Computed values

[r2SCAN+rVV10] a single Ag adatom on Cu(110) under 1.5% of biaxial compression: energy change upon incorporation by exchange with a surface atom = 0.233 eV